Simulation summary

compound; space group; case; functional; remark; energy of substitution [eV]
Ga4As3N; P-43m; P substituting for As, 1 in 12; DFT (LDA); doubtful: it includes the strain energy of another functional's geometry; -0.3
tetragonal strontium carbide; -; substitutional Y on the Sr site, 1 in 8; rVV10; -; -0.1
CdHg4Te5; F222, No. 22; substitutional Bi on the Hg site (site 1 of 2), 1 in 12; DFT-r2SCAN; -; 1.2
AlCu; P-6m2; Li substituting for Cu, 1 in 18; PET-OMat-S (machine-learned potential); -; 0.0
HfNi3; P63/mmc, No. 194; substitutional Sb on the Hf site, 1 in 6; DFT-PBE; -; 2.0
Hf4ZrN5; C2/m, No. 12; substitutional H on the N site (site 3 of 3), 1 in 15; DFT-PBEsol; -; 3.2
SnSi4C5; R3m, No. 160; substitutional Ge on the Si site (site 4 of 4), 1 in 16; PET-MAD-S 1.6 (machine-learned potential); -; 1.3
Ga4NAs2Sb; Pmm2, No. 25; substitutional Cd on the Ga site (next to 2 N), 1 in 16; DFT-r2SCAN; -; -0.2
alpha-quartz SiO2; P3121; N substituting for O, 1 in 18; SevenNet-l3i5 (machine-learned potential); -; 5.4
ReMoS2Te2; P3m1, No. 156; substitutional Bi on the Te site (next to 3 Re), 1 in 8; rSCAN; doubtful: it includes the strain energy of another functional's geometry; -0.2
GaAlO3; R32, No. 155; substitutional Pb on the Al site, 1 in 8; DFT-PBE; -; 7.5
NiAl3 (nickel trialuminide); Cmmm, No. 65; substitutional Cd on the Al site (next to 10 Al and 2 Ni), 1 in 24; DFT-PBE; doubtful: it includes the strain energy of another functional's geometry; 1.2
Mg2Zn2SiGeS8; C2/m, No. 12; substitutional Al on the Zn site, 1 in 4; DFT-PBEsol; -; -1.8
WMoN2; P3m1; F substituting for N (site 2 of 4), 1 in 16; DFT-PBE; -; 1.2
Ge3Si; P-6m2; In substituting for Ge (site 1 of 3), 1 in 24; PET-OMAD-S (machine-learned potential); -; 0.9
IrAl2; P4/mmm, No. 123; substitutional Zn on the Al site, 1 in 16; DFT-PBE; -; 0.3
Mg6CrZnO8; P4/mmm; N substituting for O (next to 4 Mg and 2 Zn), 1 in 16; DFT-PBEsol; -; 2.4
PbSnSSe; R3m, No. 160; substitutional Al on the Sn site, 1 in 7; DFT-PBEsol; -; -0.1
V2H (divanadium hydride); C2/m, No. 12; substitutional Cr on the vanadium site, 1 in 24; r2SCAN+rVV10; -; 0.4
9R Li; R-3m; Y substituting for Li (site 1 of 2), 1 in 48; DFT-PBEsol; -; 0.9
WSeTe; -; substitutional As on the Se site in a sheet, 1 in 12; DFT-r2SCAN; -; 1.7
ZrCo2; Fd-3m, No. 227; substitutional Al on the Co site, 1 in 16; SevenNet-0 (machine-learned potential); -; -0.7
PbGe; P3m1, No. 156; substitutional Sb on the Pb site (site 1 of 3), 1 in 12; PET-OMat-S (machine-learned potential); -; 0.4
Ga2SeS; P-6m2, No. 187; substitutional Si on the Ga site (next to 1 Ga and 3 S), 1 in 16; PBE+D3(BJ); -; 1.7